First-principles data

crystal & space group & functional & remark & enthalpy of formation [eV atom⁻¹] \\
\hline
monoclinic Cd₂InGaAl₂O₈ & Pm, No. 6 & LDA & doubtful: it includes the strain energy of another functional's geometry & -2.19 \\
tetragonal La₂ScVO₆ & P4/mmm, No. 123 & GGA-PBEsol & - & -3.21 \\
hexagonal LiNa₂CuSe₂ & P6̄m2, No. 187 & LDA & doubtful: it includes the strain energy of another functional's geometry & -0.87 \\
hexagonal HfZrN₂ & P6̄m2, No. 187 & GGA-PBE & - & -1.92 \\
Y2GeSiO7 & Cm & RPBE & doubtful: it includes the strain energy of another functional's geometry & -2.70 \\
MoGa2 & P63/mmc & GGA-PBEsol & - & 0.27 \\
rhombohedral AlGa₃P₄ & R3m, No. 160 & LAK & doubtful: it includes the strain energy of another functional's geometry & -0.62 \\
trigonal Hf₂N₂Se & P3̄m1, No. 164 & LDA & doubtful: it includes the strain energy of another functional's geometry & -1.90 \\